At the GGA-PBEsol level, MgCoF₄ in No. 65 shows a volume of 11.3 Å³ per atom.
According to LDA+U, GeCr₂SiTe₆ in No. 146 has a largest spin moment on one atom of 3.487 μB.